crystal & case & theory & remark & result \\
\hline
amorphous Si3N4 surface with 4.3 NH2 nm⁻² and 4.3 NH nm⁻² & reaction N-H* + MoCl5 → N-MoCl4* + HCl at a full inhibitor layer of CF3C2H4SH (bound by CF3C2H4SH + NH2* → C3H4SF3* + NH3; 3.4 per nm²), 1.16 nm² periodic slab, gas held at 10 Pa & transition-state theory on optB88-vdW//r2SCAN+rVV10 & not checked against measurements; from a constrained structure, not a true saddle; its edge-sharing tetrahedra may be unusually reactive; one patch of a glass that a learned potential made; the separated products may be too high; the slab has a lower form; with estimated vibrations & log10(r_net / s⁻¹) per site at 250 °C, competing reactions neglected -7.8; log10(r_net / s⁻¹) per site at 400 °C, competing reactions neglected -6.5; log10(r_net / s⁻¹) per site at 550 °C, competing reactions neglected -5.7 \\
bare tungsten(110) & reaction [C5H7O2]* + Mo(CO)6 → [C5H7O2]Mo(CO)5* + CO at a full inhibitor layer of acetylacetone (enol) (bound by Hacac → C5H7O2* + ½ H2; 2.7 per nm²), 1.48 nm² periodic slab, gas held at 10 Pa & transition-state theory on rev-vdW-DF2//r2SCAN+rVV10 & not checked against measurements; with estimated vibrations & log10(r_net / s⁻¹) per site at 150 °C, competing reactions neglected -23.4; log10(r_net / s⁻¹) per site at 250 °C, competing reactions neglected -19.4; log10(r_net / s⁻¹) per site at 350 °C, competing reactions neglected -16.7 \\
OH-terminated a-WO3 (4.1 OH/nm²) as a model for tungsten native oxide & reaction Hf(MeCp)2Me(OMe) → Hf(MeCp)2(OMe)* + Me* (Hf(MeCp)2Me(OMe) = methoxo(methyl)bis(methylcyclopentadienyl)hafnium), 1.46 nm² periodic slab, gas held at 10 Pa & transition-state theory on r2SCAN+rVV10 & this method missed its lab check on sticking probabilities; a lower path may exist; one patch of a glass that a learned potential made; with estimated vibrations & log10(r_net / s⁻¹) per site at 150 °C, competing reactions neglected -5.4; log10(r_net / s⁻¹) per site at 250 °C, competing reactions neglected -5.2; log10(r_net / s⁻¹) per site at 350 °C, competing reactions neglected -5.0; log10(r_net / s⁻¹) per site at 450 °C, competing reactions neglected -5.0 \\
bare Mo(110) & reaction Mo(PhEt)2 → C16H19Mo* + H* (by C-H scission; Mo(PhEt)2 = bis(ethylbenzene)molybdenum) at a full inhibitor layer of bis(dimethylamino)dimethylsilane (bound by SiMe2(NMe2)2 → SiC6H17N2* + ½ H2; 2.0 per nm²), 1.54 nm² cell, gas at 10 Pa & transition-state theory on rev-vdW-DF2//r2SCAN+rVV10 & not checked against measurements; a structure isn't fully relaxed; assumes that the H is carried off; the inhibitors move aside, over an unknown barrier; with estimated vibrations & log10(r_net / s⁻¹) per site at 150 °C, competing reactions neglected -8.3; log10(r_net / s⁻¹) per site at 250 °C, competing reactions neglected -7.1; log10(r_net / s⁻¹) per site at 350 °C, competing reactions neglected -6.3 \\
amorphous SiO2 surface with an OH density of 4.1 nm⁻² & reaction O-H* + MoOCl4 → O-MoCl4(OH)*, 1.45 nm² periodic slab, gas held at 10 Pa & transition-state theory on HSE06-D3(BJ)//r2SCAN+rVV10 & r2SCAN+rVV10 missed its lab check on sticking probabilities; one patch of a glass that a learned potential made; the product can fall back, so it assumes a further step that takes 1 s; the product is barely a minimum; the slab has a lower form; with estimated vibrations & log10(r_net / s⁻¹) per site at 150 °C, competing reactions neglected -13.3; log10(r_net / s⁻¹) per site at 250 °C, competing reactions neglected -13.5; log10(r_net / s⁻¹) per site at 350 °C, competing reactions neglected -13.6; log10(r_net / s⁻¹) per site at 450 °C, competing reactions neglected -13.7 \\
amorphous InGaZnO4 surface with an OH density of 6.9 nm⁻² & reaction Mo(CO)6 → Mo(CO)5* + CO, 1.16 nm² periodic slab, gas held at 10 Pa & transition-state theory on HSE06-D3(BJ)//r2SCAN+rVV10 & r2SCAN+rVV10 missed its lab check on sticking probabilities; one patch of a glass that a learned potential made; the slab has a lower form & log10(r_net / s⁻¹) per site at 150 °C, competing reactions neglected -4.9; log10(r_net / s⁻¹) per site at 250 °C, competing reactions neglected -4.0; log10(r_net / s⁻¹) per site at 350 °C, competing reactions neglected -3.4; log10(r_net / s⁻¹) per site at 450 °C, competing reactions neglected -2.9 \\
bare copper(111) & reaction Hf(NMe2)4 → C8H23HfN4* + H* (by C-H scission; Hf(NMe2)4 = tetrakis(dimethylamido)hafnium) at a full inhibitor layer of 1-hexyne (bound by BuCCH → C6H9* + ½ H2; 6.1 per nm²), less one molecule per cell,, 1.48 nm² periodic slab, gas held at 10 Pa & transition-state theory on rev-vdW-DF2//r2SCAN+rVV10 & not checked against measurements; a surface atom is drawn up, over an unknown barrier; from a constrained structure, not a true saddle; the final products' energy is unknown; with estimated vibrations & log10(r_net / s⁻¹) per site at 150 °C, competing reactions neglected -43.3; log10(r_net / s⁻¹) per site at 250 °C, competing reactions neglected -36.1; log10(r_net / s⁻¹) per site at 350 °C, competing reactions neglected -31.1 \\
bare ruthenium(0001) & reaction Ru(chd)(CO)3 → C9H7O3Ru* + H* (by C-H scission; Ru(chd)(CO)3 = tricarbonyl(1,3-cyclohexadiene)ruthenium), 1.01 nm² periodic slab, gas held at 10 Pa & transition-state theory on rev-vdW-DF2//r2SCAN+rVV10 & this method missed its lab check on sticking probabilities; a lower path may exist; assumes that the H is carried off; with estimated vibrations & log10(r_net / s⁻¹) per site at 150 °C, competing reactions neglected -0.4; log10(r_net / s⁻¹) per site at 250 °C, competing reactions neglected 2.1; log10(r_net / s⁻¹) per site at 350 °C, competing reactions neglected 3.7; log10(r_net / s⁻¹) per site at 450 °C, competing reactions neglected 4.0 \\
bare TiN(100) & reaction Mo(C6H6)2 → C12H11Mo* + H* (by C-H scission, on the surface's metal atoms) at a full inhibitor layer of acetic acid (bound by AcOH → C2H3O2* + ½ H2; 5.6 per nm²), 1.78 nm² cell, gas at 10 Pa & transition-state theory on r2SCAN+rVV10 & not checked against measurements; a structure isn't fully relaxed; from a constrained structure, not a true saddle; the final products' energy is unknown; with estimated vibrations & log10(r_net / s⁻¹) per site at 150 °C, competing reactions neglected -46.4; log10(r_net / s⁻¹) per site at 250 °C, competing reactions neglected -37.5; log10(r_net / s⁻¹) per site at 350 °C, competing reactions neglected -31.5 \\
amorphous Al2O3 surface with an OH density of 7.2 nm⁻² & reaction [C2H3O2]* + MoOF4 → F* + [C2H3O2]MoOF3* at a full inhibitor layer of acetic acid (bound by AcOH + OH* → C2H3O2* + H2O; 5.4 per nm²), less one molecule per cell,, 1.11 nm² periodic slab, gas held at 10 Pa & transition-state theory on optB88-vdW//r2SCAN+rVV10 & not checked against measurements; an unconfirmed saddle; in the adsorbed product the ligand only bridges to the surface; one patch of a glass that a learned potential made; the product can fall back, so it assumes a further step that takes 1 s; the reference layer relaxed to a lower form; the slab has a lower form; with estimated vibrations & log10(r_net / s⁻¹) per site at 250 °C, competing reactions neglected -6.7; log10(r_net / s⁻¹) per site at 400 °C, competing reactions neglected -8.3; log10(r_net / s⁻¹) per site at 550 °C, competing reactions neglected -9.4 \\
amorphous MoO3 with an OH density of 4.1 nm⁻², as a model of native Mo oxide & reaction Ru(tmm)(CO)3 → Ru(tmm)(CO)2* + CO (Ru(tmm)(CO)3 = tricarbonyl(trimethylenemethane)ruthenium), 1.46 nm² periodic slab, gas held at 10 Pa & transition-state theory on r2SCAN+rVV10 & this method missed its lab check on sticking probabilities; a lower path may exist; its electronic state is in doubt; may be too low, as electrons probably enter the slab's coarsely sampled conduction band; one patch of a glass that a learned potential made; with estimated vibrations & log10(r_net / s⁻¹) per site at 150 °C, competing reactions neglected -14.4; log10(r_net / s⁻¹) per site at 250 °C, competing reactions neglected -11.7; log10(r_net / s⁻¹) per site at 350 °C, competing reactions neglected -9.8; log10(r_net / s⁻¹) per site at 450 °C, competing reactions neglected -8.5 \\
clean TiC(100) surface & reaction MoO2Cl2 → MoO2Cl* + Cl*, 1.21 nm² periodic slab, gas held at 10 Pa & transition-state theory on optB88-vdW//r2SCAN+rVV10 & r2SCAN+rVV10 missed its lab check on sticking probabilities; the product can fall back, so it assumes a further step that takes 1 s; the saddle may be that of another motion & log10(r_net / s⁻¹) per site at 150 °C, competing reactions neglected -9.3; log10(r_net / s⁻¹) per site at 250 °C, competing reactions neglected -7.2; log10(r_net / s⁻¹) per site at 350 °C, competing reactions neglected -5.8; log10(r_net / s⁻¹) per site at 450 °C, competing reactions neglected -4.8 \\
bare cobalt(0001) & reaction Ru(EtCp)2 → Ru(EtCp)* + EtCp* (Ru(EtCp)2 = bis(ethylcyclopentadienyl)ruthenium), 0.84 nm² periodic slab, gas held at 10 Pa & transition-state theory on r2SCAN+rVV10 & this method missed its lab check on sticking probabilities; a higher saddle may lie on the way; a lower, reacted state exists; crowded by its periodic images; the product can fall back, so it assumes a further step that takes 1 s & log10(r_net / s⁻¹) per site at 150 °C, competing reactions neglected 4.1; log10(r_net / s⁻¹) per site at 250 °C, competing reactions neglected 4.1; log10(r_net / s⁻¹) per site at 350 °C, competing reactions neglected 3.6; log10(r_net / s⁻¹) per site at 450 °C, competing reactions neglected 1.6 \\
H-terminated Si0.5Ge0.5(100)-(2×1) (one H per dimer atom) & reaction Si-H* + SiHCl3 → Si-Cl* + SiH2Cl2, 1.22 nm² periodic slab, gas held at 10 Pa & transition-state theory on optB88-vdW//r2SCAN+rVV10 & r2SCAN+rVV10 missed its lab check on sticking probabilities; one random arrangement of the alloy; with estimated vibrations & log10(r_net / s⁻¹) per site at 150 °C, competing reactions neglected -13.1; log10(r_net / s⁻¹) per site at 250 °C, competing reactions neglected -10.6; log10(r_net / s⁻¹) per site at 350 °C, competing reactions neglected -8.8; log10(r_net / s⁻¹) per site at 450 °C, competing reactions neglected -7.6 \\
amorphous HfO2 surface with an OH density of 6.7 nm⁻² & reaction C4H12NOSi* + H2 → C4H13NOSi + H* at a full inhibitor layer of bis(dimethylamino)dimethylsilane (bound by SiMe2(NMe2)2 + H* → SiC4H12N* + C2H7N; 1.7 per nm²), 1.19 nm² periodic slab, gas held at 10 Pa & transition-state theory on rev-vdW-DF2//r2SCAN+rVV10 & r2SCAN+rVV10 missed its lab check on layers' densities and losses; one patch of a glass that a learned potential made & log10(r_net / s⁻¹) per site at 150 °C, competing reactions neglected -20.2; log10(r_net / s⁻¹) per site at 250 °C, competing reactions neglected -14.7; log10(r_net / s⁻¹) per site at 350 °C, competing reactions neglected -11.0; log10(r_net / s⁻¹) per site at 450 °C, competing reactions neglected -8.6 \\
hydroxylated monoclinic ZrO2(-111), with 4.5 bridging OH per nm² & reaction O-H* + MoCl5 → O-MoCl4* + HCl at a full inhibitor layer of (dimethylamino)trimethylsilane (bound by SiMe3(NMe2) + H* → SiC3H9* + C2H7N; 3.0 per nm²), less one molecule per cell,, 1.33 nm² cell, gas at 10 Pa & transition-state theory on r2SCAN+rVV10 & not checked against measurements; from a constrained structure, not a true saddle; with estimated vibrations & log10(r_net / s⁻¹) per site at 250 °C, competing reactions neglected 4.1; log10(r_net / s⁻¹) per site at 400 °C, competing reactions neglected 4.1; log10(r_net / s⁻¹) per site at 550 °C, competing reactions neglected 4.0 \\